Calculated properties

r²SCAN gives orthorhombic Sr3Mg2Al9 [Immm] an electronic density of states at the Fermi level N(EF) of 0.37 per eV per atom.
r²SCAN gives Ca2CoIr3Ga4 [P-4m2] (remark: metallic, and in good metals electrons carry most of the heat) a B/G ratio of 4.45, a longitudinal wave speed cL of 4.03 km/s, a transverse speed of sound of 1.68 km/s, a Debye velocity of 1.90 km/s, a Debye temperature of 216 K and a minimum lattice thermal conductivity κ_min of 0.60 W/m·K.
r²SCAN gives orthorhombic LaPtZn4 [Pmma] a Zn 3d PDOS per atom integrated over occupied states of 10 and an occupied Zn 3d band center relative to the Fermi level of -7.28 eV.
r²SCAN predicts that tetragonal Ti2Pd3Au [P4mm] has a minimum Ti–Pd interatomic distance of 2.66 Å, a minimum Pd–Pd interatomic distance of 2.71 Å and a minimum Pd–Au interatomic distance of 2.75 Å.
r²SCAN+rVV10 gives monoclinic C10H18Cl4N4O2W [C2/c] a magnitude of the W spin magnetic moment with spin-orbit coupling of 0.92 Bohr magnetons.
r²SCAN predicts that Mg5Ni4Cu [P4/mmm] has a compression modulus of 92 GPa.
r²SCAN predicts that monoclinic ZnBe2Te3 [Cc] has a Bader partial charge averaged over Zn sites of 0.58 e, a Bader partial charge averaged over Be sites of 1.55 e and a Bader partial charge averaged over Te sites of -1.23 e.
r²SCAN predicts that hexagonal Zr6NiSe2 [P-62m] has a formation enthalpy of -0.8 eV per atom.
r²SCAN predicts that monoclinic Mg3Ti2TaN6 [C2/m] has a real relative permittivity (n² − k²) at 633 nm of 7.5 and an imaginary relative permittivity (2nk) at 633 nm of 0.43.
r²SCAN+rVV10 predicts that monoclinic Ba2PdP3 [P21/c] has a compression modulus of 59 GPa.
r²SCAN gives tetragonal Co2MoSi [P4/mmm] a plasma frequency of 5.58 eV, a root-mean-square Fermi velocity of 5.07 ×10⁵ m/s, a ρ·λ of 8.81 ×10⁻¹⁶ Ω m², a min. plasma freq. of 4.27 eV, a plasma frequency along the direction where it is highest of 6.14 eV and a ρλ along the most favorable axis of 7.09 ×10⁻¹⁶ Ω m².
r²SCAN predicts that tetragonal La2TiRh4Si3 [P-4m2] has an elastic constant C11 of 217 GPa, an elastic constant C12 of 116 GPa, an elastic constant C13 of 116 GPa, an elastic constant C33 of 191 GPa, an elastic constant C44 of 54.1 GPa and an elastic constant C66 of 70.0 GPa.
r²SCAN predicts that CaZnSnO4 [Imma] has a rigidity modulus of 30.5 GPa, a modulus of elasticity in tension of 85.1 GPa, a Poisson's ratio ν of 0.39, a mass density of 5.18 g/cm^3, a hydrostatic bulk modulus of 134 GPa and a universal anisotropy of 4.9.
r²SCAN+rVV10 predicts that tetragonal Ba2IrN [I-42d] has a Ba 5p PDOS per atom integrated over occupied states of 5.9, an occupied Ba 5p band center relative to the Fermi level of -13.90 eV, an Ir 5d PDOS per atom integrated over occupied states of 7.8, an occupied Ir 5d band center relative to the Fermi level of -2.92 eV, a N 2p PDOS per atom integrated over occupied states of 4.2 and an occupied N 2p band center relative to the Fermi level of -4.75 eV.
r²SCAN predicts that Hf3Al3C5 [P63/mmc] has a Hf 5d partial density of states at the Fermi level per eV per Hf atom of 0.18, an Al 3p partial density of states at the Fermi level per eV per Al atom of 0.006 and a C 2p partial density of states at the Fermi level per eV per C atom of 0.043.
r²SCAN+U predicts that monoclinic CaVF4 [C2/c] has a theoretical direct band gap of 2.50 eV.